Simulation summary

We ran SevenNet-l3i5 (machine-learned potential) on a neutral La-site vacancy (V<sub>La</sub>) in LaPtAlSi<sub>2</sub> in No. 107 (45-atom supercell, elemental reference states) and found that its formation energy is 3.89 eV.
We ran DFT-HSE06 on a neutral Sn-on-Te antisite (next to 1 Sn and 2 Zr) in ZrSnTe4 in Imma (24-atom cell, from the pure elements) (remark: doubtful: it includes the strain energy of another functional's geometry) and found that its formation energy is 0.56 eV.
We ran DFT-r2SCAN on a neutral Pt-site vacancy (V<sub>Pt</sub>) in Pt<sub>3</sub>In in No. 194 (In-rich environment, 24 atoms per supercell) and found that its formation energy is 0.29 eV.
We ran DFT (LDA) on a neutral As-on-Ga antisite (As<sub>Ga</sub>) (next to 2 As and 2 P) in Ga<sub>4</sub>NPAs<sub>2</sub> in No. 38 (32-atom supercell, elemental reference states) (remark: doubtful: it includes the strain energy of another functional's geometry) and found that its formation energy is 1.18 eV.
When a neutral Mn-site vacancy (V<sub>Mn</sub>) (next to 3 Ge, 10 Mn and 2 Si) in ordered Mn<sub>5</sub>Ge<sub>1.5</sub>Si<sub>1.5</sub> in No. 189 (32-atom supercell, elemental reference states) is calculated with MACE-MPA-0 (machine-learned potential), the formation energy is 0.70 eV.
We ran MACE-MPA-0 (machine-learned potential) on a neutral Pt-on-Hf antisite in B33 HfPt in Cmcm (24-atom cell, Hf-rich) and found that its formation energy is 3.72 eV.
When a neutral Sb interstitial in half-Heusler MgCuSb in F-43m (24-atom cell, from the pure elements) is calculated with DFT (LDA) (remark: doubtful: it includes the strain energy of another functional's geometry), the formation energy is 4.09 eV.
We ran SevenNet-0 (machine-learned potential) on a neutral La-site vacancy (V<sub>La</sub>) in LaLuCu<sub>2</sub>O<sub>2</sub>Se<sub>2</sub> in No. 99 (32-atom supercell, elemental reference states) and found that its formation energy is 7.89 eV.